Computed values

Compound  Method  Remark  Dissociation energy at 0 K [eV]
gas-phase dissociation AlH3(C2H4)⁺ (rearranged) → AlH3 + C2H4⁺  ωB97M-V//ωB97X-D3(BJ)  not checked against measurements  3.02
reaction Zn(OH)<sub>2</sub>⁺(g) → Zn(OH)⁺(g) + OH(g)  ωB97M-V//ωB97X-D3(BJ)  not checked against measurements  1.95